Calculated properties

Compound; Case; Functional; Remark; Log10 of the equilibrium constant at 25 °C
the aqueous equilibrium [B(H2PO4)(OH)2] + H3PO4 ⇌ [B(H2PO4)2(OH)(H2O)]; ligand, in any protonation state: phosphate; r2SCAN-D4/SMD//B3LYP-D4 with no outer waters; not checked against measurements, and ωB97M-V/SMD's mean absolute error on binding constants is 9.3 log units; -0.9
reaction of [TiO(H2O)5]²⁺ with C2H5NO2 in water to give [Ti(C2H4NO2)(OH)(H2O)3]²⁺ and 2 H2O; ligand, in any protonation state: acetohydroxamate; DLPNO-CCSD(T)/CBS//B3LYP-D4 plus ωB97M-V/SMD solvation with no outer waters; not checked against measurements, and ωB97M-V/SMD's mean absolute error on binding constants is 9.3 log units; -2.8
aqueous complexation of [Ge(OH)4] by C6H5NO2 to produce [Ge(C6H4NO2)(OH)3(H2O)]; ligand, in any protonation state: picolinate; r2SCAN-D4/SMD//B3LYP-D4 with 12 explicit outer waters; not checked against measurements, and ωB97M-V/SMD's mean absolute error on binding constants is 2.5 log units; 3.6
the aqueous equilibrium [RuO(OH)4] + C2H4O2 ⇌ [RuO2(C2H3O2)(OH)(H2O)] + H2O; ligand, in any protonation state: acetate; PBE0-D3(BJ)/SMD//B3LYP-D4 with no outer waters; not checked against measurements, and ωB97M-V/SMD's mean absolute error on binding constants is 9.3 log units; -2.1
ligand exchange between [Ta(C2O4)(OH)4]⁻ and C2H2O4 yielding [Ta(C2O4)2(OH)2(H2O)]⁻ and H2O in aqueous solution; ligand, in any protonation state: oxalate; DLPNO-CCSD(T)/CBS//B3LYP-D4 plus ωB97M-V/SMD solvation with no outer waters; not checked against measurements, and ωB97M-V/SMD's mean absolute error on binding constants is 9.3 log units; 7.1
[WO4]2- + C7H6O3 = [WO2(C7H4O3)(OH)2]2- (aqueous); ligand, in any protonation state: salicylate; DLPNO-CCSD(T)/CBS//B3LYP-D4 plus ωB97M-V/SMD solvation with no outer waters; not checked against measurements, and ωB97M-V/SMD's mean absolute error on binding constants is 9.3 log units; 3.9
[Ge(OH)6]²⁻(aq) + C6H6O3(aq) ⇌ [Ge(C6H5O3)(OH)5]²⁻(aq) + H2O; ligand, in any protonation state: maltolate; r2SCAN-D4/SMD//B3LYP-D4 with no outer waters; not checked against measurements, and ωB97M-V/SMD's mean absolute error on binding constants is 9.3 log units; 2.3
[Ge(HPO4)(OH)4]2- + H3PO4 = [Ge(HPO4)(H2PO4)(OH)3(H2O)]2- (aqueous); ligand, in any protonation state: phosphate; ωB97M-V/C-PCM//B3LYP-D4 with no outer waters; not checked against measurements, and ωB97M-V/SMD's mean absolute error on binding constants is 9.3 log units; 8.6
[Hf(OH)6]²⁻(aq) + C6H6O(aq) ⇌ [Hf(C6H5O)(OH)5]²⁻(aq) + H2O; ligand, in any protonation state: phenolate; ωB97M-V/SMD//B3LYP-D4 with 12 explicit outer waters plus a DLPNO-CCSD(T) correction found without them; "not checked against measurements, and ωB97M-V/SMD's mean absolute error on binding constants is 2.5 log units; a structure keeps a stray imaginary mode"; 5.6